Calculated properties

crystal, symmetry, functional, mean distance from Zr to its 8 nearest neighbours [Å]
ZrTe3, P21/m, r2SCAN+D3(BJ), 3.010